Simulation summary

AsMgPSi (I2_12_12_1), As monovacancy by DD-RSH-CAM => transition level above valence band (+3/+2) 0.28 eV, transition level below conduction band (+3/+2) 1.75 eV, transition level above valence band (+2/+1) 0.34 eV, transition level below conduction band (+2/+1) 1.69 eV, transition level above valence band (+1/0) 1.00 eV, transition level below conduction band (+1/0) 1.03 eV
BaAl2Ge2O8 (C2/c), O vacancy, site 8f at 0.05 0.12 0.99 by DD-RSH-CAM (remark: further charges may be stable) => transition level above valence band (+2/0) 4.48 eV, transition level below conduction band (+2/0) 4.10 eV
HfOS (P2_13), Cl substitutional on O by r2SCAN with HSE06 band edges => transition level above valence band (+1/0) 3.73 eV, transition level below conduction band (+1/0) 0.28 eV
In2Se6Zn3 (R3), F substitutional on Se, 9b (0.04, 0.37, 0.46) by r2SCAN+rVV10 with HSE06 band edges => transition level above valence band (+1/-1) 1.17 eV, transition level below conduction band (+1/-1) 0.72 eV
GeMg2P4Sn (I-4), P monovacancy by DD-RSH-CAM => transition level above valence band (+3/+2) 0.15 eV, transition level below conduction band (+3/+2) 2.26 eV, transition level above valence band (+2/+1) 0.16 eV, transition level below conduction band (+2/+1) 2.25 eV, transition level above valence band (+1/0) 1.06 eV, transition level below conduction band (+1/0) 1.35 eV
Al2Mg2S5 (P-3m1), antisite Mg on the Al sublattice by r2SCAN+rVV10 with HSE06 band edges (remark: further charges may be stable) => transition level above valence band (0/-1) 0.75 eV, transition level below conduction band (0/-1) 2.19 eV
normal spinel Mg2O4Ti, N substitutional on O by HSE06 hybrid DFT => transition level above valence band (+1/0) 1.87 eV, transition level below conduction band (+1/0) 4.43 eV, transition level above valence band (0/-1) 2.77 eV, transition level below conduction band (0/-1) 3.53 eV
monoclinic HfO2, Sr–Lu defect pair (Sr_{Hf}–Lu_{Hf}) by r2SCAN meta-GGA (remark: the host may rearrange around Lu_Hf–Sr_Hf(-1)) => transition level above valence band (-1/-3) 0.87 eV
RhSb2 (P2_1/c), H interstitial defect by HSE06 hybrid DFT => transition level above valence band (+1/0) 0.12 eV, transition level below conduction band (+1/0) 0.00 eV
defect chalcopyrite Ga2Se4Zn, Ga monovacancy, 2b (0, 0, 0.5) by r2SCAN with HSE06 band edges (remark: further charges may be stable) => transition level above valence band (-2/-3) 1.85 eV, transition level below conduction band (-2/-3) 0.67 eV
CdInSbTe (R3m), Te monovacancy by DD-RSH-CAM (remark: further charges may be stable) => transition level above valence band (+2/0) 0.59 eV, transition level below conduction band (+2/0) 0.39 eV
Bi2Ti2O7 (C2/m), Nb on Ti's site by HSE06 hybrid DFT => transition level above valence band (-2/-3) 3.76 eV, transition level below conduction band (-2/-3) 0.10 eV
YAgTe2 (P-421m), Te vacancy by HSE06 hybrid DFT => transition level above valence band (+2/0) 0.70 eV, transition level below conduction band (+2/0) 0.75 eV
Al4As3Sb (P-43m), H interstitial defect by r2SCAN+rVV10 with HSE06 band edges => transition level above valence band (+1/-1) 0.63 eV, transition level below conduction band (+1/-1) 0.72 eV
BiO9Sb3 (P2_1/m), N substitutional on O, 4f position, fractional coordinates 0.27, 0.54, 0.47 by HSE06 hybrid DFT => transition level above valence band (0/-1) 0.95 eV, transition level below conduction band (0/-1) 2.73 eV
Cd4MgS5 (I-4), In substitutional on Cd by HSE06 hybrid DFT => transition level above valence band (+1/0) 2.54 eV, transition level below conduction band (+1/0) 0.04 eV